Calculated properties

At the r²SCAN level, the (001) surface plane of RbAuBr4 in P21/c (4.4-Å-thick slab) shows a VBM depth below vacuum of 6.79 eV.